First-principles data

wurtzite AlSb, -1.5% biaxial strain parallel to (0001) by r²SCAN -> unit-cell parameter a 4.294 Å, cell length c 7.233 Å, theoretical density 4.278 g/cm^3, mean distance to the closest neighbouring atom 2.650 Å, shortest Al–X distance (X in the first shell) 2.650 Å, maximum first-shell Al–neighbour separation r_max 2.680 Å; vs experiment: unstrained AlSb (F-43m): density = 4.26 g/cm³ (300 K)
SnB2TiO6 in R-3 by GGA-PBEsol -> elastic constant C13 83.19 GPa, elastic constant C33 117.0 GPa, elastic constant C44 36.17 GPa, Poisson's ratio (Voigt–Reuss–Hill average) 0.308, longitudinal sound velocity v_l (polycrystalline) 6.649 km s⁻¹, S-wave velocity of the polycrystalline material 3.504 km s⁻¹